First-principles data

Crystal, Symmetry, System, Functional, Remark, Result
amorphous indium-zinc oxide (2:1 In:Zn), -, "O atom (bonded to 4 In; 3.60 Å from the defect) at an O vacancy holding one H (charge +1; as H on metal; the missing O was bonded to 4 In; nearest metals In at 1.9 Å, In at 2.4 Å, In at 2.4 Å, In at 2.8 Å and Zn at 3.5 Å)", HSE06 on r2SCAN geometries, such values missed their lab check; a learned potential made the glass, ¹⁷O quadrupolar coupling constant C_Q -3.05 MHz
a-InGaZnO (In:Ga:Zn = 1:4:1), -, "Zn atom (bonded to 4 O; 2.73 Å from the defect) at interstitial H (charge -1; as a hydroxyl; nearest metals Ga at 2.4 Å, Ga at 2.6 Å, Zn at 2.7 Å, Ga at 2.8 Å and In at 3.0 Å)", LAK on r2SCAN geometries, "such values missed their lab check; a learned potential made the glass; it may ionize in a larger cell; metals trap two of the electrons, and in HSE06 such forms are almost never as stable as charge +1", ⁶⁷Zn NMR quadrupolar coupling parameter C_Q 16.9 MHz
α-arsenic telluride, -, Ag interstitial defect, HSE06 hybrid DFT, a lower state may be missing; a further charge may be stable; this method missed its lab check, "maximum stable charge state, q_max 1 e; lowest charge state that is stable 0.00 e"
(110) hafnium disilicide surface, Cmcm, "C49 structure, axes c < a < b, 17.7 Å slab, cut between atomic planes 0.70 Å apart, with Si outermost on both sides, reconstructed in a cell of 3.64 × 15.05 Å, on one of the slab's two faces, for the Hf atom 0.76 Å below the outermost atom", r2SCAN meta-GGA, "r2SCAN probably overstates the clean faces' magnetism; may depend on the slab's thickness; the slab may have begun to change phase, so it may depend on the thickness", q_Bader 1.23 e; minimum Hf-Si distance 2.609 Å; magnetic moment on the atom 0.27 μB